According to HSE06, LaZrPd₆ [P4/mmm] (+0.75% uniaxial strain along [100]) has a theoretical band gap of 0.00 eV. At the LDA level, Sn₃Se₃S₂Te [Cm] (on the lattice of W3Se3S2Te) shows a theoretical band gap of 0.00 eV.